Task: estimate the GGA-PBEsol result for orthorhombic La6Ni4N6SbP3 (#38).
Answer: mean density of states in a window of roughly ±0.4 eV centred on E_F 0.336 states/eV per atom and formation energy referenced to the I4/mmm phases of La3Ni2N3P2 and La3Ni2N3Sb2 14.09 meV atom⁻¹

Q: What does GGA-PBEsol give for a neutral vacant Pd site (next to 12 Pd) in orthorhombic Pd5Si (#63) (supercell size: 36 atoms)?
A: The mean density of states in a window of roughly ±0.4 eV centred on E_F is 0.700 states/eV per atom.

Task: estimate the r²SCAN result for a Nb-on-W substitution in tetragonal HfW4O12 (#139) (substituted fraction x = 1/16).
Answer: mean density of states in a window of roughly ±0.4 eV centred on E_F 0.279 states/eV per atom

Task: estimate the r²SCAN result for neutral H in an interstitial position in tetragonal Zr2TiC3 (#139) (supercell size: 30 atoms).
Answer: mean density of states in a window of roughly ±0.4 eV centred on E_F 0.154 states/eV per atom

Task: estimate the GGA-PBEsol result for an Au-on-Pd substitution in tetragonal PdNiGe (#129) (doped with 25% gold).
Answer: mean density of states in a window of roughly ±0.4 eV centred on E_F 0.392 states/eV per atom

Q: What does GGA-PBEsol give for tetragonal Pd9CuZn2 (#123)?
A: The mean density of states in a window of roughly ±0.4 eV centred on E_F is 0.848 states/eV per atom.

Task: estimate the DFT-LDA result for a neutral vacant Al site (next to 2 Al and 10 Ni) in monoclinic Ni7Al3 (#12) (supercell size: 30 atoms).
Answer: mean density of states in a window of roughly ±0.4 eV centred on E_F 0.945 states/eV per atom

Q: What does r2SCAN+rVV10 give for an In-on-Mo substitution (site 3 of 3) in trigonal Mo7CrN8 (#156) (substituted fraction x = 1/14)?
A: The mean density of states in a window of roughly ±0.4 eV centred on E_F is 0.376 states/eV per atom, the spin polarisation near the Fermi level is -10.98 %, the net magnetic moment of the simulation cell (spin only) is 3.603 Bohr magnetons and the largest on-site spin moment is 2.055 Bohr magnetons.

Q: What does GGA-PBEsol give for Mg2HfIn (P4/mmm)?
A: The mean density of states in a window of roughly ±0.4 eV centred on E_F is 0.448 states/eV per atom.

Task: estimate the HISS result for cubic BaSrHfNbO6 (#216) (remark: doubtful).
Answer: mean density of states in a window of roughly ±0.4 eV centred on E_F 0.201 states/eV per atom

Task: estimate the r²SCAN result for a Pu-on-U substitution in tetragonal USbS (#129) (substituted fraction x = 1/8).
Answer: mean density of states in a window of roughly ±0.4 eV centred on E_F 0.835 states/eV per atom, spin polarisation near the Fermi level 70.89 %, net magnetic moment of the simulation cell (spin only) 24.06 Bohr magnetons and largest on-site spin moment 5.199 Bohr magnetons

Task: estimate the GGA-PBEsol result for Mg2Ag3Cd3 (P-6m2) (remark: doubtful).
Answer: mean density of states in a window of roughly ±0.4 eV centred on E_F 0.280 states/eV per atom

Task: estimate the r2SCAN+rVV10 result for tetragonal PtAuCu6 (#123).
Answer: mean density of states in a window of roughly ±0.4 eV centred on E_F 0.260 states/eV per atom

Q: What does GGA-PBEsol give for a neutral native Pt interstitial in triclinic La3PtSi3 (#2) (supercell size: 28 atoms)?
A: The mean density of states in a window of roughly ±0.4 eV centred on E_F is 0.678 states/eV per atom.

Q: What does HSE give for a Li-on-Ga substitution in orthorhombic Hf5Ga (#65) (substituted fraction x = 1/6)?
A: The mean density of states in a window of roughly ±0.4 eV centred on E_F is 0.782 states/eV per atom.

Q: What does LDA (VWN) give for a neutral vacant Cu site in rhombohedral Rh4CuAl3 (#166) (supercell size: 32 atoms)?
A: The mean density of states in a window of roughly ±0.4 eV centred on E_F is 0.407 states/eV per atom.

Q: What does OFR2 give for rhombohedral LaCr6S8 (#148)?
A: The mean density of states in a window of roughly ±0.4 eV centred on E_F is 0.451 states/eV per atom.

Task: estimate the OFR2 result for neutral C in an interstitial position in orthorhombic SrAl (#63) (supercell size: 32 atoms).
Answer: mean density of states in a window of roughly ±0.4 eV centred on E_F 0.669 states/eV per atom

Task: estimate the GGA-PBEsol result for a Pb-on-Sb substitution in hexagonal Ti7Nb3Ga3Sb3 (#189) (substituted fraction x = 1/6).
Answer: mean density of states in a window of roughly ±0.4 eV centred on E_F 0.804 states/eV per atom

Task: estimate the HSE result for a Ga-on-Si substitution (9-fold site) in hexagonal LaPd6Si4 (#187) (substituted fraction x = 1/12).
Answer: mean density of states in a window of roughly ±0.4 eV centred on E_F 0.335 states/eV per atom

Task: estimate the LDA+U result for a P-on-O substitution in tetragonal plutonium(III) oxyfluoride (PuOF) (#129) (substituted fraction x = 1/8) (remark: doubtful).
Answer: mean density of states in a window of roughly ±0.4 eV centred on E_F 0.207 states/eV per atom and spin polarisation near the Fermi level 97.91 %

Task: estimate the r²SCAN result for a Sb-on-Cr substitution in hexagonal BaCrS3 (#194) (substituted fraction x = 1/6).
Answer: mean density of states in a window of roughly ±0.4 eV centred on E_F 0.448 states/eV per atom, spin polarisation near the Fermi level 65.02 %, net magnetic moment of the simulation cell (spin only) 11.16 Bohr magnetons and largest on-site spin moment 2.477 Bohr magnetons

Task: estimate the HISS result for a Hg-on-Zn substitution in orthorhombic CrPd6Zn (#47) (substituted fraction x = 1/4).
Answer: mean density of states in a window of roughly ±0.4 eV centred on E_F 0.393 states/eV per atom, spin polarisation near the Fermi level -36.02 %, net magnetic moment of the simulation cell (spin only) 3.898 Bohr magnetons and largest on-site spin moment 3.733 Bohr magnetons

Task: estimate the HSE result for Ta substituting for W in NbW3CN3 (P-6m2) (1 in 9).
Answer: mean density of states in a window of roughly ±0.4 eV centred on E_F 0.266 states/eV per atom

Task: estimate the r2SCAN+SOC result for tetragonal ordered Sr1.5Ca0.5Zn (#123).
Answer: mean density of states in a window of roughly ±0.4 eV centred on E_F 0.824 states/eV per atom

Q: What does vdW-DF-cx give for neutral Mn on the Pd site in tetragonal MnPdAl2 (#123) (supercell size: 32 atoms)?
A: The mean density of states in a window of roughly ±0.4 eV centred on E_F is 0.581 states/eV per atom, the spin polarisation near the Fermi level is -31.77 %, the net magnetic moment of the simulation cell (spin only) is 19.9 Bohr magnetons and the largest on-site spin moment is 2.599 Bohr magnetons.

Task: estimate the r²SCAN result for tetragonal indium monobismuthide (InBi) (#129) (remark: doubtful: it relaxed to a cell whose proportions differ from the given one's by over 8%).
Answer: mean density of states in a window of roughly ±0.4 eV centred on E_F 0.287 states/eV per atom

Q: What does r2SCAN+SOC give for a neutral vacant S site (site 2 of 2) in monoclinic SnSTe (#5) (supercell size: 24 atoms)?
A: The mean density of states in a window of roughly ±0.4 eV centred on E_F is 0.251 states/eV per atom.

Task: estimate the MS-B86bl result for Br substituting for W in WAlO4 (Cmmm) (1 in 4) (remark: doubtful: the average over energy may be far from the value at the Fermi level itself, and can even change the other way).
Answer: mean density of states in a window of roughly ±0.4 eV centred on E_F 0.222 states/eV per atom

Q: What does HSE give for rhombohedral Ca3LaAl8 (#160)?
A: The mean density of states in a window of roughly ±0.4 eV centred on E_F is 0.425 states/eV per atom.

Q: What does GGA-PBEsol give for monoclinic Ti6Zn5CoN2 (#8) (two solute atoms near each other)?
A: The mean density of states in a window of roughly ±0.4 eV centred on E_F is 0.726 states/eV per atom and the E(pair) − E(isolated defects) is -0.270 eV.

Q: What does GGA-PBEsol give for a neutral vacant Pd site in monoclinic PtPdSi2 (#11) (supercell size: 32 atoms)?
A: The mean density of states in a window of roughly ±0.4 eV centred on E_F is 0.257 states/eV per atom.